DFT results

According to r2SCAN+rVV10 with HSE06 band edges, a nickel atom occupying a tin lattice site (NiSn) in SnNa2K3P3 (space group Cmce) (in the growth limit that most favours this defect) has a formation energy (E_F = E_g/2) of 1.82 eV. At the r2SCAN with HSE06 band edges level, La on Hg's site in Hg2CdZnS4 (space group I-42m) (in the growth that favours it most) shows a formation energy (E_F = E_g/2) of 0.88 eV.